| Crystal | Symmetry | System | Method | Result |
|---|---|---|---|---|
| tetragonal MnNiZn6 | #139 | 12 GPa | DFT-LDA | magnetic moment 0.00 μB per atom |
| MgInVCl6 | P312 | - | GGA-PBEsol | electronic density of states near the Fermi level (within about 0.2 eV) 0.701 states/eV per atom; near-EF spin polarization 100 %; largest on-site spin moment 1.884 μ_B |